DFT results

Compound	Space group	Case	Functional	Computed band gap E_g [eV]
LiAgCu4Ga2S8	Amm2	+1% biaxial strain in the (010) plane	PBEsol+DMFT	0.00